With DFT (PBEsol), we obtain for Mn substituting for Cd in Cd2SSe (P-4m2) (6.25% Mn) a net magnetic moment of the simulation cell (spin only) of 5 μ_B and a maximum atom-resolved spin moment of 3.996 μ_B.